Interstitial N in HfZrO4 in Pc (net spin 1 μB at charge +4 and 0 μB at charge +3, in a metastable form at charge +3) was studied in DD-r²SCAN (remark: one charge is never the lowest (negative U); an unsure charge correction; the host also self-traps holes; such values missed their lab check), where its vertical photoionisation energy for hole release from charge state +4 equals 2.99 eV.